Calculated properties

At the r²SCAN+rVV10 level, an anatase cell of 16 TiO<sub>2</sub> units with Ga occupying 3 of the Ti sites and 1 of the interstitial sites (most stable arrangement identified, P1 cell fully relaxed at 0 GPa, ideal anatase axis convention with a ≤ b) (remark: this method missed its lab check; the cell is polar, so this may be a frozen ferroelectric's response) shows a soft-mode dielectric strength normalised to the sum over all polar phonons (E ∥ b) of 0.11 and a relative contribution of the soft mode to the lattice dielectric constant along c of 0.11. At the DFT-HSE06 level, the complex formed by a Li atom occupying a Ga lattice site and an interstitial H atom in β-Ga<sub>2</sub>O<sub>3</sub> (Ga sublattice position coordinated by 4 O atoms, mean separation 1.84 Å, total spin magnetization 1 μB (charge state +2), 2 μB (charge state +1)) (remark: the same atoms are lower as another defect; such values missed their lab check) shows a lattice relaxation energy in charge state +2, starting from the relaxed structure of charge state +1 of 1.33 eV, a Huang–Rhys factor on the q = +2 potential energy surface, starting from the q = +1 structure of 15, an effective vibrational quantum ħΩ at charge +2 along the generalized coordinate Q between charge states +2 and +1 of 88 meV and an effective vibrational quantum ħΩ at charge +1 along the generalized coordinate Q between charge states +2 and +1 of 29 meV. According to TASK on r²SCAN+rVV10 geometries, 2H-MoTe<sub>2</sub>:V (P63/mmc, 12.5% Mo-site substitution, [V] = 1.6×10²¹ cm⁻³) (layered bulk, neutral dopants in a periodic supercell, undoped r2SCAN+rVV10 lattice parameters, without SOC) (remark: not checked against measurements; its carriers are neither clearly free nor bound; the valence band edge is ill-defined) has a doping-induced valence-band-edge shift ΔE<sub>v</sub> for the lowest split component (minority spin) of -0.417 eV, a spectral weight of the lowest sublevel of the split VB edge for minority spin of 25 %, a dopant-induced shift ΔE of the second-lowest sublevel of the minority-spin valence-band edge of 0.305 eV and a host VBM character of the second-lowest VBM-derived minority-spin level of 70 %. According to ωB97M-V/SMD//B3LYP-D4 with no outer waters, aqueous [Y(C3H2O4)2(H2O)5]⁻ (square antiprismatic, singlet, ligand bound by 3 carboxyl O; ligand, in any protonation state: malonate) has a smallest Y–O_carboxyl WBI of 0.39, a WBI_max for Y–O(carboxyl) of 0.42, a smallest Wiberg bond order among the Y–OH2 bonds of 0.26 and a largest Y–O(water) Wiberg bond index of 0.31. At the DFT-HSE06 level, C on O's site next to Sr on Hf's site in HfZrO4 (Pc) (polar orthorhombic phase, Hf and Zr in alternate (001) planes, charge +1, spin 1/2, on the O site with 2 Hf and 2 Zr at a mean 2.19 Å, about C1 symmetry, nucleus: Zr with 7 O at 2.01 to 2.31 Å, 3.26 Å from the atom with the most spin) (remark: this charge is never the stable one; the isotropic part is numerically unsure by about 3 MHz; the isotropic part lacks core polarization) shows a smallest-magnitude principal value of the ⁹¹Zr hyperfine tensor of -16.9 MHz, a ⁹¹Zr principal hyperfine coupling constant of intermediate magnitude of -17.6 MHz and a ⁹¹Zr hyperfine interaction tensor eigenvalue of greatest magnitude of -23.5 MHz. According to DFT-r2SCAN, an Au atom occupying an In lattice site in hexagonal InN has a net atomic charge of Au from Bader analysis, defect charge state +2 of 0.47 e and a net atomic charge of Au from Bader analysis, defect charge state +1 of 0.70 e. According to DFT-r2SCAN, an In atom (bonded to 6 O; 2.98 Å from the defect) at interstitial H (charge -1; as H on metal; nearest metals Zn at 1.8 Å, In at 2.0 Å, Zn at 2.8 Å, Zn at 3.0 Å and In at 3.0 Å) in a-InZnO (In:Zn = 1:2) (remark: not checked against measurements; a learned potential made the glass; usually not the lowest form at this charge; without the cell's charged background, about 0.2 eV higher per unit of positive charge; with the core hole its sign may differ) has an In 1s binding energy shift without final-state effects, relative to the In average in the defect-free film of 0.15 eV and a change in the atom's initial-state In 1s binding energy on introducing the defect of -0.06 eV. At the G0W0@ωB97X-D3(BJ)//ωB97X-D3(BJ) level, gaseous TeMe(OSiMe3) (name: methyl(trimethylsiloxo)tellurium) (remark: not checked against measurements) shows a BE of occupied level 14 (levels counted from the highest, degeneracies grouped) of 23.0 eV and a BE of occupied level 15 (levels counted from the highest, degeneracies grouped) of 29.5 eV. At the DFT-HSE06 level, a Ca atom occupying a Si lattice site in 4H-SiC (4H polytype, charge +1, spin 3/2, on the quasi-cubic site of Si, about Cs symmetry, nucleus: Si with 4 C at 1.86 to 1.89 Å, 1.86 Å from the atom with the most spin, mean of 6 alike) (remark: a state with opposed spins is lower; the ground state is unsure) shows a local spin population from Voronoi analysis of 0.002 electrons, a N<sub>s</sub>↑ − N<sub>s</sub>↓ in the atom's PAW sphere of -0.003 electrons, a p-orbital spin population in the atom's PAW sphere of -0.008 electrons and an integrated d spin density inside the atomic PAW sphere of 0.009 electrons. At the r²SCAN+rVV10//rev-vdW-DF2 level, the surface reaction CH<sub>3</sub>C(CH<sub>2</sub>)CH<sub>3</sub>* → CH<sub>3</sub>C(CH<sub>2</sub>)CH<sub>2</sub>* + H* over θ-CuAl<sub>2</sub>(101) (Al/Cu termination) (remark: the same calculation in rev-vdW-DF2 missed its lab check) shows an activation energy (E<sub>a</sub>) relative to the adsorbed reactant state of 0.56 eV and a transition-state level on the energy profile, with the gas-phase reactant as zero of -0.01 eV. At the DFT-r2SCAN level, ZrO<sub>2</sub> (Pca2<sub>1</sub>) (polar orthorhombic structure with a > c > b, pulled along [010], all other stress components relaxed to zero) shows a smallest zirconium–oxygen separation at maximum stress between atoms that were neighbours at zero strain of 2.12 Å, a max. Zr-O interatomic distance at max. stress (zero-strain neighbor list) of 2.37 Å, a smallest oxygen–oxygen separation at maximum stress between atoms that were neighbours at zero strain of 2.47 Å and a d<sub>max</sub>(O–O) at peak stress over the neighbour pairs of the undeformed lattice of 2.47 Å. According to DFT-HSE06, H_i in the interfacial region of Al<sub>2</sub>O<sub>3</sub> on Si(001) (0.5 Å into the amorphous Al2O3 from interface 1, the upper (001) face of Si against Al2O3, bonded to 1 O at charge +1, bonded to 1 Al at charge -1) (remark: one site in one model; a metastable level; its rebonding leaves an atom further out short of a bond; this method missed its lab check; includes rebonding) has a vertical CTL (0 → -1) referenced to the Si VBM of 1.20 eV, a relaxation energy after the vertical transition from charge 0 to -1 of 0.26 eV and a mass-weighted displacement ΔQ between charge states 0 and -1 of 10.3 amu^½ Å. According to DFT-r2SCAN, selenium-doped InSb (F-43m) with a dopant concentration of 4.5×10²⁰ atoms/cm³ (3.12% of the antimony replaced) (periodically repeated neutral impurity, at the pure host's r2SCAN+rVV10 lattice constants, SOC not included) (remark: not checked against measurements) has a number of free electrons per dopant atom of 1. At the r²SCAN+rVV10//rev-vdW-DF2 level, Hf(NH<sub>3</sub>)F<sub>4</sub>* → Hf(NH<sub>3</sub>)F<sub>3</sub>* + F* on Hf/N-terminated HfN(100) (remark: this method puts whole depositions too far uphill) shows a ΔE<sub>r</sub> (each adsorbed species calculated separately) of 0.58 eV. At the DFT-HSE06 level, the complex formed by a C atom occupying an O lattice site and an O vacancy defect in HfO<sub>2</sub> (Pca2<sub>1</sub>) (charge +3, spin 1/2, on the O site with 3 Hf at a mean 2.10 Å and the O site with 4 Hf at a mean 2.18 Å, about C1 symmetry, nucleus: O with 1 C at 1.40 Å and 3 Hf at 2.07 to 2.61 Å, 1.4 Å from the atom with the most spin) (remark: the electron may be partly the host's own) shows an isotropic hyperfine interaction with the oxygen-17 nucleus of -12.3 MHz, an axial component of the ¹⁷O hyperfine tensor, (A∥ − A<sub>iso</sub>)/2 of -18.3 MHz, a ¹⁷O quadrupolar coupling constant C<sub>Q</sub> of -7.10 MHz, an EFG asymmetry (V<sub>xx</sub> − V<sub>yy</sub>)/V<sub>zz</sub> of 0.25, a local spin population from Voronoi analysis of 0.105 electrons and a N<sub>s</sub>↑ − N<sub>s</sub>↓ in the atom's PAW sphere of 0.002 electrons. According to r²SCAN+rVV10, AlN with dual cation substitution by Ga (12.5%) and La (12.5%) in the layered-hexagonal (h-BN-type) phase, layers held planar (0 GPa, Al<sub>36</sub>Ga<sub>6</sub>La<sub>6</sub>N<sub>48</sub> quasirandom supercell, single configuration) has a volume per cation site of 22.54 Å³ and a c/a lattice parameter ratio of 1.327.